Pd by rVV10 -> bulk modulus 159 GPa; vs experiment: bulk modulus = 193 GPa (fcc, 298 K, from elastic constants)
CrPdO2 delafossite by r2SCAN+D3 -> bulk modulus 195 GPa
wulfenite (MoPbO4) (space group I41/a, No. 88) by revTPSS -> bulk modulus 71 GPa; vs experiment: bulk modulus = 70.71 GPa (298 K, adiabatic, Hill average from single-crystal elastic constants, ultrasonic pulse)
zinc-blende CdS, on the r2SCAN structure by RPA -> bulk modulus 65 GPa; vs experiment: CdS (P63mc): bulk modulus = 62 GPa